Simulation summary

formula & space group & case & method & remark & result \\
\hline
Bi2PbZrO6 & Pmm2 & - & MACE-MPA-0 (machine-learned potential) & without LO-TO splitting & top optical phonon 710 cm⁻¹ \\
Cs3Bi2 & C2/c & - & PBEsol & - & shortest distance from Bi to its first shell of neighbours 2.940 Å; longest distance from Bi to its first shell of neighbours 2.940 Å \\
CoPt2NiAl4 & I4mm & +1% biaxial strain in the (001) plane & PBEsol & - & net moment 0.09 μB per atom \\
ZrO2 & P4_2/nmc & -2.4% biaxial strain in the (001) plane & MACE-MPA-0 (machine-learned potential) & - & energy relative to the unstrained cell 21.73 meV/atom; mean in-plane stress, positive in tension -12.66 GPa \\
anti-rutile Ti2N & - & +3% uniaxial strain along [100] & GFN1-xTB (tight binding) & without LO-TO splitting & top optical phonon 344 cm⁻¹ \\
Nb2CSi & Pmmn & at 8 GPa & PBE & - & density of states within about 0.2 eV of the Fermi level 0.575 states/eV per atom \\
Pt8GeSi3 & P2/m & - & PBE & - & energy of formation -0.58 eV per atom \\
Pb2NbSnO6 & P4/mmm & at 15 GPa & PBE & - & calculated band gap 0.00 eV \\
ScCo2Si2 & I4/mmm & - & PBE & - & density of states within about 0.2 eV of the Fermi level 0.493 states/eV per atom \\
Au2In3Sb & R3m & +2% biaxial strain in the (0001) plane & PBE & - & volume 25.9 Å³ per atom \\
TaNb3As2P2 & Cm & - & PBEsol & - & volume 16.3 Å³ per atom \\
Sn3S5Se & P3m1 & - & r2SCAN+rVV10 & - & mean electron mass 0.41 electron masses \\
Mg3ZnO4 & Cmmm & - & HSE06+D3(BJ)-ATM & - & calculated smallest direct gap 5.310 eV \\
tetragonal ZrAl3 & - & - & SCAN & - & density of states within about 0.2 eV of the Fermi level 0.256 states/eV per atom \\
Mg2NiCd2Zn & F222 & +2% uniaxial strain along [100] & vdW-DF2 & - & calculated band gap 0.00 eV \\
Sr3SbCl3 & Pm-3m & - & RPBE+D3 & - & calculated smallest direct gap 1.891 eV \\
Mg2CdZnSe4 & Pm & - & PBE & - & calculated smallest direct gap 1.494 eV \\
BaAgBi & P6_3/mmc & at 0.5 GPa & r²SCAN & without LO-TO splitting & top optical phonon 125 cm⁻¹ \\
WMoTeSe3 & P1 & +2% uniaxial strain along [001] & GLLB-SC & - & hole mass (harmonic mean over directions) 1.063 m_e \\
Ta4BC & I422 & +4.5% shear strain between [001] and [100] & PET-OMAD-S (machine-learned potential) & - & energy relative to the unstrained cell 11.93 meV/atom; shear stress 6.580 GPa \\
Mg2TlGa & F-43m & - & PBE & - & lowest optical phonon at the zone centre (negative if imaginary) 74.81 cm⁻¹ \\
In5NAs4 & I-4m2 & - & r²SCAN & - & energy of formation -0.22 eV per atom \\
WMoS4 & - & two-dimensional structure, +2.25% biaxial strain in its plane & HSEsol & - & calculated smallest direct gap 2.116 eV \\
Te2V2O9 & Fdd2 & -1% biaxial strain in the (001) plane & PET-MAD-S 1.6 (machine-learned potential) & - & energy relative to the unstrained cell 0.652 meV/atom; mean in-plane stress, positive in tension -0.837 GPa \\